Compound & Space group & System & Functional & Result \\
\hline
NaInBr$_{4}$ & P2$_{1}$2$_{1}$2$_{1}$ & - & HSE06 & optical permittivity ε$_{opt}$ 3.18; refractive index 1.78; linear birefringence 0.023; below-bandgap Fresnel reflectance 0.079; electronic part of the polarisability (α$_{el}$) 18.9 Å³ per formula unit \\
Bi3SbO7 & P-1 & - & r²SCAN & static ε$_{r}$ 37.5 \\
Cu$_{2}$CdSiSeS$_{3}$ & Cm & - & r²SCAN & wavenumber ν̃ of the most intense IR line 469 1/cm; integrated IR intensity (strongest peak) 571 km/mol; total IR intensity 2162 km/mol; maximum polar-mode LO frequency ω$_{LO}$ 519 1/cm \\
La$_{3}$YO$_{6}$ & R$\bar{3}$ & O 1s core electrons & HSE06 & VBM-referenced binding energy (BE) 525.80 eV \\